First-principles data

orthorhombic LiCaVO4 in Cmcm by DFT (r2SCAN) -> root-mean-square displacement of lithium atoms along a at 298 K 0.153 angstrom, root-mean-square displacement of lithium atoms along b at 298 K 0.110 angstrom, rms displacement of Li along c at 298 K 0.126 angstrom, root-mean-square displacement of calcium atoms along a at 298 K 0.092 angstrom, root-mean-square displacement of calcium atoms along b at 298 K 0.094 angstrom, rms displacement of Ca along c at 298 K 0.077 angstrom
orthorhombic YPS in Pnma by HSE06+SOC -> undoped electrical conductivity over relaxation time at 600 K 0.0028 ×10¹⁸ per Ω m s, undoped electrical conductivity over relaxation time at 900 K 0.084 ×10¹⁸ per Ω m s
rhombohedral SmOF, at 600 kelvin by DFT (r2SCAN) -> a-axis phonon thermal conductivity κph 4.2 W/mK, lattice contribution to the b-axis thermal conductivity 4.2 W/mK, lattice thermal conductivity κl in the c direction 2.8 W/mK
orthorhombic CuGaSeS in I2_12_12_1, positive charge carriers (holes) by r2SCAN+SOC (remark: The undoped crystal's own electrons and holes change the coefficient by 10 μV/K or more up to 10¹⁸ per cm³ at 900 K, and the second set's often at heavier doping and lower temperature too. Those values hang on the gap, and on giving electrons and holes the same relaxation time. r2SCAN usually makes a gap too narrow. HSE06 gives these bands a gap of 1.72 eV) -> maximum S²σ/τ at 300 K 14 ×10¹⁰ W/(m K² s), maximum S²σ/τ at 600 K 43 ×10¹⁰ W/(m K² s), maximum S²σ/τ at 900 K 64 ×10¹⁰ W/(m K² s)
cubic WP2O7 in Pa-3 by r2SCAN+U (remark: has imaginary modes) -> largest imaginary phonon frequency -181 1/cm, maximum phonon frequency 1311 1/cm
orthorhombic Y2TeO6 in P2_12_12_1, at 300 kelvin by DFT (r2SCAN) -> intragranular κ_lat along the a axis (grain size 100 nm) 3.0 W/mK, lattice contribution to the thermal conductivity along b within one grain of size 100 nm 2.8 W/mK, intragrain lattice thermal conductivity along c for a grain size of 100 nm 2.8 W/mK
orthorhombic Sr2LaTa3O11 in Immm, electron carriers by r2SCAN+SOC -> Seebeck coefficient S at T = 600 K and doping concentration 1e+18 cm⁻³ -700 μV/K, Seebeck coefficient S at T = 600 K and doping concentration 1e+19 cm⁻³ -502 μV/K, Seebeck coefficient S at T = 600 K and doping concentration 1e+20 cm⁻³ -307 μV/K, Seebeck coefficient S at T = 600 K and doping concentration 1e+21 cm⁻³ -129 μV/K
monoclinic ZrSe2S in P2_1/m, at 600 kelvin by r2SCAN+rVV10 -> lattice contribution to the b-axis thermal conductivity 2.2 W/mK
monoclinic SrP2O6 in P2_1/c by DFT (r2SCAN) -> first moment of the normalized strontium partial phonon density of states 125 1/cm, first moment of the normalized phosphorus partial phonon density of states 637 1/cm, first moment of the normalized oxygen partial phonon density of states 521 1/cm
cubic Er3AlC in Pm-3m, electron carriers by hybrid DFT (HSE06) -> Seebeck coefficient S at T = 900 K and doping concentration 1e+18 cm⁻³ -26 μV/K, Seebeck coefficient S at T = 900 K and doping concentration 1e+19 cm⁻³ -27 μV/K, Seebeck coefficient S at T = 900 K and doping concentration 1e+20 cm⁻³ -37 μV/K, Seebeck coefficient S at T = 900 K and doping concentration 1e+21 cm⁻³ -62 μV/K
Ho2CdS4 spinel by r2SCAN and r2SCAN+rVV10 -> electronic contribution to the dielectric constant 5.61, ionic dielectric constant 7.44, refraction index 2.37, refractive index anisotropy (Δn) 0.000, normal-incidence reflectance below the band gap 0.165, electronic polarizability αe 25.0 Å³ per formula unit
orthorhombic BeSiAsP in I2_12_12_1 by r2SCAN+SOC -> thermoelectric power of the undoped crystal at 600 K with density-of-states scattering -566 μV/K, thermoelectric power of the undoped crystal at 900 K with density-of-states scattering -378 μV/K
monoclinic CaHfSiO5 in C2/c, positive charge carriers (holes) by HSE06+SOC -> Seebeck coefficient S at T = 600 K and doping concentration 1e+18 cm⁻³ 775 μV/K, Seebeck coefficient S at T = 600 K and doping concentration 1e+19 cm⁻³ 576 μV/K, Seebeck coefficient S at T = 600 K and doping concentration 1e+20 cm⁻³ 378 μV/K, Seebeck coefficient S at T = 600 K and doping concentration 1e+21 cm⁻³ 179 μV/K
rhombohedral CoNiSi4 in R-3m by DFT (r2SCAN) -> temperature coefficient of resistivity at 300 K 0.43 % per K, electrical resistivity at 77 K 0.50 μΩ cm, lowest 8 nm nanowire resistivity among the three axes at 300 K 20 μΩ cm, current-weighted MFP at 300 K 24 nm, Drude scattering time τ at 300 K 23 fs, electronic thermal conductivity from the Wiedemann–Franz law at 300 K 110 W/mK
Zn2VO3(PO4) in Cm, electrons by HSE06+SOC (remark: The electrons are so heavy that they may hop rather than move in bands, which the calculation assumes) -> maximum S²σ/τ at 300 K 8.6 ×10¹⁰ W/(m K² s), maximum S²σ/τ at 600 K 15 ×10¹⁰ W/(m K² s), maximum S²σ/τ at 900 K 16 ×10¹⁰ W/(m K² s)
orthorhombic GdSI in Pmmn by r2SCAN+rVV10 -> first moment of the normalized gadolinium partial phonon density of states 107 1/cm, first moment of the normalized sulfur partial phonon density of states 232 1/cm, first moment of the normalized iodine partial phonon density of states 73 1/cm